Calculated properties

formula	case	functional	remark	result
a-In₂O₃	O atom (neighbours In at 2.06 Å (which has 4 O), In at 2.09 Å (5 O), In at 2.10 Å (6 O); 2.94 Å from the defect) at an O vacancy with one H 2.6 Å away (charge -1; as H on metal; the missing O was bonded to 4 In; the metals nearest to the vacant site are In at 1.8 Å, In at 2.1 Å, In at 2.3 Å, In at 3.0 Å and In at 3.9 Å)	HSE06 on r2SCAN geometries	such values missed their lab check; a learned potential made the glass; it may ionize in a larger cell; metals trap two of the electrons, and in HSE06 such forms are almost never as stable as charge +1; the sign means little, as η is near 1	¹⁷O C_Q 4.79 MHz; electric field gradient asymmetry parameter 0.94
amorphous InGaZnO_x (In/Ga/Zn molar ratio 10/1/1)	O atom (bonded to 2 In and 1 Ga; 3.22 Å from the defect) at an O vacancy with one H 2.5 Å away (charge -1; as H on metal; the missing O was bonded to 3 In and 1 Ga; the metals nearest to the vacant site are Ga at 1.6 Å, In at 2.1 Å, In at 2.2 Å, In at 2.4 Å and In at 3.6 Å)	LAK on r2SCAN geometries	such values missed their lab check; a learned potential made the glass; the structure isn't a minimum in HSE06; metals trap two of the electrons, and in HSE06 such forms are almost never as stable as charge +1	¹⁷O C_Q 4.45 MHz